* amorphous InGaZnO₄ cooled from the melt at 3 K/ps, Zn atom (bonded to 4 O; 2.46 Å from the defect) at interstitial H (charge -1; as a hydroxyl; nearest metals Ga at 2.4 Å, Zn at 2.5 Å, Zn at 2.9 Å, Zn at 2.9 Å and Ga at 3.1 Å): r²SCAN (remark: such values missed their lab check; a learned potential made the glass; metals trap two of the electrons, and in HSE06 such forms are almost never as stable as charge +1) C_Q(⁶⁷Zn) -13.1 MHz, η_Q 0.18